First-principles data

Formula  Symmetry  System  Theory  Shear modulus G [GPa]  Young's modulus E [GPa]
AsCaCu  P63/mmc  -  DFT-r2SCAN  50  121
KLiS  P4/nmm  -  r2SCAN+rVV10  19  49
La3Ni4Zn4  Immm  -  DFT-PBE  19.2  53
AcNi2Sn2  C2/m  -  DFT-r2SCAN  33  87
B4CaOs4  P42/n  no spin  DFT-PBE  84  226
H4Na2Pd  I4/mmm  -  DFT-PBE  11.2  29
SSeTiY  P63mc  -  DFT-PBE  54  137
Ba2LaNbO6  C2/m  -  DFT-r2SCAN  43  115
ClO4Y3  R-3m  -  r2SCAN+rVV10  27.9  74.5
LiEuCu2P2  P-3m1  -  DFT-r2SCAN  53  131
C2LaNi  Cc  -  DFT-r2SCAN  74  188
Ir2OsRu  R-3  -  DFT-r2SCAN  242  599
TlSbTe2  R-3m  -  r2SCAN+rVV10  22  54
AlOF  P-3  no spin  r2SCAN+rVV10  43  109
LuO4Pt3  Pm-3n  no spin  DFT-r2SCAN  12.5  36.9
Os2SiZr  Fm-3m  no spin  r2SCAN+rVV10  113  297
CMg2Ti2  P-3m1  no spin  DFT-r2SCAN  52  129
FeLi2N2  Ibam  no spin  r2SCAN+rVV10  59.4  151
GdPS  Pnma  -  DFT-PBE  56  136
LuPtBe  P63/mmc  -  DFT-r2SCAN  30  84
PrRe4Si2  Pnnm  -  DFT-PBE  103.1  269
Ca3N7Sc5  R3m  -  DFT-r2SCAN  95  231
FeHO2  P21/c  -  r2SCAN+U  102  256
GeLiW6  Pm-3  -  DFT-r2SCAN  133  341